Computed values

| Crystal | System | Theory | Remark | Result |
|---|---|---|---|---|
| 4H-SiC | P_Si-V_C associate, 4H polytype, charge 0, spin 1/2, on the quasi-cubic site of C and the quasi-cubic site of Si, about Cs symmetry, nucleus: P with 3 C at 1.85 to 1.86 Å, part of the defect, 3.13 Å from the atom with the most spin | PBEsol on HSE06 geometries | the isotropic part lacks core polarization; in a test radical the isotropic part was over 25% off the all-electron value | A_iso(³¹P) -14.9 MHz; b(³¹P) (A∥ = a + 2b) -2.39 MHz |
| adsorbed CH₂C(CH₂)C(CH₂)CH₂ on Al-terminated RuAl(100) | - | RPBE//rev-vdW-DF2 | the same calculation in rev-vdW-DF2 missed its lab check | energy of formation from CH₄(g) and H₂(g) 6.16 eV |
| W(NtBu)2(NMe2)2 adsorbed on a free monolayer of h-BN | non-dissociative adsorption, θ = 0.74 nm⁻² | rev-vdW-DF2//r2SCAN+rVV10 | not checked against measurements | adsorption energy (negative if bound) -0.74 eV |
| aqueous cleavage of the Si-O bond of SiF-O at a corner of the cage Si4O6, whose other corners bear H (a cluster model of SiO2) by HF2⁻ | 3 extra explicit H2O, [etchant] = 1 M, associative pathway | LC-ωPBE-D3(BJ)/SMD//B3LYP-D4 | this method missed its lab check; in ωB97M-V/SMD it lies below a neighboring minimum, so is no barrier from that side | Gibbs free energy change from the isolated reactants to the third transition state (coupled Si-O cleavage and H transfer) at 25 °C -33.9 kJ mol⁻¹ |